Simulation summary

At the PBE0@PBE level, lithium bromide (LiBr) [P6₃mc] (on the lattice of LiCl) shows a calculated minimum direct band gap of 7.431 eV. In experiments on unstrained LiBr (Fm-3m), the band gap is 7.9 eV.
According to HSE06@PBE, LaYAl₂O₆ [I-42m] (+0.8% biaxial strain in the (001) plane) has a calculated minimum direct band gap of 5.529 eV.
At the HSE06 level, sylvite (potassium chloride) shows a calculated minimum direct band gap of 6.657 eV. Experimentally, it has a band gap of 8.4 eV (direct).
At the HSE06@PBE level, Cd₂BiTaO₆ [R-3] (-3% biaxial strain in the (0001) plane, other dimensions held) shows a calculated minimum direct band gap of 3.092 eV.